First-principles data

Calculations on the HfB₁₂(100) [Fm-3m]/ZnSiN₂(010) [Pna2₁] interface with r2SCAN+rVV10 with HSE06 band edges (remark: this method failed a lab check: a barrier's change between two metals on one substrate) yield an electron barrier of 1.95 eV and a hole barrier of 2.93 eV.
With r2SCAN with HSE06 band edges, we obtain for a La₃Sn₇ contact on BeTe(001) (remark: this method failed its lab check) an electron barrier of 2.13 eV and a hole barrier of 0.28 eV.
With r2SCAN+rVV10 with HSE06 band edges, we obtain for the Au(001)–LaScO₃(100) interface an electron barrier of 2.97 eV.
With r2SCAN+rVV10 with HSE06 band edges, we obtain for the Mn₃Ga(001) [I4/mmm]/Si₃N₄(10-10) [P31c] interface (remark: this method failed a lab check: a barrier's change between two metals on one substrate) an electron barrier of 3.69 eV and a hole barrier of 2.46 eV.